Computed values

Within one-shot HSE06 on r2SCAN+rVV10 orbitals and geometries, a free-standing (100) film of 6 cation layers cut from antipolar orthorhombic (Pbca) HfO2 (indexed on a 10.0 × 5.2 × 5.0 Å cell, with 2 × (O added as a peroxide) on each face per 26 Å² cell) (remark: this method missed its lab check; the k-mesh can miss a band edge) is found to have a depth of the bulk valence band maximum below the higher of the two surface vacuum levels of 10.47 eV and a bulk-referenced ionization potential on the side with the lower vacuum level of 9.15 eV. Within one-shot HSE06 on r2SCAN+rVV10 orbitals and geometries, anatase TiO₂ (112) (bulk I41/amd, free-standing slab, 6 cation layers) (biaxial strain ε = -2%, bare surfaces) (remark: this method missed its lab check; the k-mesh can miss a band edge) is found to have an ionisation energy I from bulk E_v (mean of top and bottom faces) of 8.84 eV. Within one-shot HSE06 on r2SCAN+rVV10 orbitals and geometries, a free-standing (111) film of 5 cation layers cut from monoclinic (P21/c) ZrO2 (at -1.5% biaxial strain, bare) (remark: this method missed its lab check; the k-mesh can miss a band edge) is found to have an ionisation energy I from bulk E_v (mean of top and bottom faces) of 8.11 eV. a slab model of the monoclinic Hf₀.₅Zr₀.₅O₂ (011) surface (P21/c, free-standing, 8 cation layers) (alternating Hf/Zr layers, 2 substitution(s) of 2 F for one O per 38 Å² cell on each side) was studied in r2SCAN+rVV10 (remark: not checked against measurements; the k-mesh can miss a band edge), where its ionisation energy I (mean of top and bottom faces) equals 9.68 eV, its mean electron affinity of the two faces equals 5.28 eV and its theoretical band-gap energy (counting any surface states) equals 4.41 eV.